Calculated properties

TaAsO₅ (P4/nmm, #129) / HSE06+BSE / electron–hole binding energy of the lowest direct excitonic state: 1.251 eV / lowest bright exciton energy: 5.122 eV / 589 nm refractive index with excitonic contributions included: 2.033
indium gallium aluminum arsenide InGaAlAs₃ (Cm, #8) / HSE06 / calculated band gap: 1.39 eV
AgCd2InS4 (I-42m) / r2SCAN (remark: without LO-TO splitting) / highest-frequency Γ mode without LO–TO splitting: 313 cm-1
yttrium scandium nitride Y₂Sc₆N (Fm3̄m, #225) / PBEsol / lowest optical-branch frequency at the BZ center (negative for an imaginary mode): 91.12 cm-1 / EPC constant λ: 0.701 / electron mean free path at 300 K: 1.547 nm
Rb₂NbSeBr₃Cl₂ (Fmm2, #42) / r2SCAN / average distance between each Br atom and its closest neighbour: 2.663 Å
nickel sulfide Ni₃S (Cmcm, #63) / BEEF-vdW / E_form: -0.14 eV per atom
Cr-Al-Ga compound CrAl₂Ga₂ (Fmmm, #69) / PBEsol / bulk elastic modulus: 97 GPa
W-Ru-Ir-Co compound WRuIrCo (Pmmm, #47) / r2SCAN / cell length a: 3.710 Å / cell parameter along the b axis: 3.755 Å / cell parameter along the c axis: 3.834 Å / mass per unit volume: 16.67 g/cm3 / mean nearest-neighbour (NN) spacing: 2.639 Å
silver calcium antimonide Ag₄CaSb₂ (R3̄m, #166) / PET-OMat-S (machine-learned potential) / E_form: -0.28 eV per atom
ZrTi₃B₂S₂ (P3m1, #156) / SevenNet-0 (machine-learned potential) / E_form: -1.21 eV per atom
MgPb2SnSe4 (C2/m) / LDA / V/N: 25.1 Å^3/atom
Ni-Cu compound NiCu₄ (I4/m, #87), on the lattice of PdCu4 / r2SCAN+rVV10 / density of states within about 0.2 eV of the Fermi energy: 0.440 states/eV per atom
rutile GeO₂, -0.8% uniaxial strain along [001] / PBEsol / E_strain: 0.802 meV/atom / σ_uniaxial (tensile > 0): -3.400 GPa
silver boride Ag₂B (Fm3̄m, #225) / HSE06 / calculated band gap: 0.00 eV
Sc₄SnB₂Se (P6̄m2, #187) / HISS / calculated band gap: 0.00 eV
Nb-Pd compound Nb₃Pd (Pm3̄n, #223) / PBEsol / density of states within about 0.4 eV of the Fermi energy: 1.116 states/eV per atom / G_VRH: 75.51 GPa / Young's modulus (Voigt–Reuss–Hill average): 201.6 GPa / elastic modulus C11: 367.5 GPa / elastic modulus C12: 121.5 GPa / elastic modulus C44: 53.88 GPa
scandium bismuth sulfide ScBiS₃ (R3c, #161), +1.6% uniaxial strain along [1-100] / HSE06 / calculated smallest direct gap: 2.495 eV / E_strain: 1.107 meV/atom / σ_uniaxial (tensile > 0): 0.936 GPa
PbZn₃S₂Te₂ (R3m, #160), on the lattice of CdZn3S2Te2 / r2SCAN / lowest optical-branch frequency at the BZ center (negative for an imaginary mode): -25.10 cm-1
potassium lithium bismuth arsenide K₂Li₄BiAs (Pmm2, #25) / rVV10 / G_VRH: 11.05 GPa / Young's modulus (Voigt–Reuss–Hill average): 27.55 GPa / maximum zone-centre vibrational frequency of the computational cell: 410.9 cm-1 / mixing energy relative to KLi₂As and KLi₂Bi in the Pmmn structure: 11.12 meV/atom / Poisson's ratio (Voigt–Reuss–Hill average): 0.247 / polycrystalline longitudinal elastic wave velocity vl: 3.269 km s⁻¹
TlIn₄I₄Br (Immm, #71) / PET-MAD-S 1.6 (machine-learned potential) / V/N: 40.9 Å^3/atom
lithium aluminum rhodium oxide Li₂AlRhO₄ (P2/m, #10) / revM11 / calculated smallest direct gap: 9.933 eV
Au-Cu-Co-Sn compound AuCuCoSn (P3m1, #156), at 5 GPa / r2SCAN / in-plane ρ0 × λ (⊥ c): 12.43 10⁻¹⁶ Ω m² / out-of-plane (c-axis) ρλ product: 18.44 10⁻¹⁶ Ω m²
TlSrSCl (R3m, #160) / HSE06 / calculated smallest direct gap: 3.491 eV / hole eff. mass (directional harmonic avg.): 0.860 m_0
Ta₃V₂CN₄ (P3m1, #156) / PBEsol (remark: doubtful) / phonon-induced electrical resistivity in the c direction at 300 K: 255.2 μΩ cm